Computed values

chalcopyrite Ga2SbAs by DFT (r2SCAN) => clamped-ion permittivity ε∞ computed with the r2SCAN functional 13.50
LiTh2S3 (P-3m1) by DFT (r2SCAN) => shear modulus G 28 GPa, Young's modulus 73 GPa